Computed values

Calculations on Mn at the (11-22)[1-100] symmetric tilt boundary in hexagonal close-packed Ru (on Ru sites, solute coverage 1.06 atoms/nm²) with PBEsol + Landauer transport (remark: the same calculation in r2SCAN missed its lab check on pure metals' clean boundaries; the functionals differ widely on the added resistance; what a magnetic solute adds depends strongly on the functional; may not be converged) yield a spin-up specific resistance of 0.828 fΩ m² and a RA_↓ of 0.889 fΩ m².
With r2SCAN ΔSCF on r2SCAN+rVV10 geometries, we obtain for a surface Hf atom (bonded to 3 O and 4 F, and to O of the adsorbate; 2.1 Å below the adsorbate-free surface's top heavy atom) beside intact adsorbed EtOH on fluorinated (-111) surface of monoclinic HfO2 with 18.3 F atoms per nm² (at a coverage of 0.76/nm²) (remark: its lab check passed, but had no case like this; the surface is metastable, as it has a lower form; its calibration, in a metal, may not carry over; a bond of the surface opens; less sure for a transition metal in a compound) a binding energy Eb of the hafnium 4f7/2 level with respect to the vacuum level of the surface without adsorbates (calibrated to one measured line) of 24.80 eV.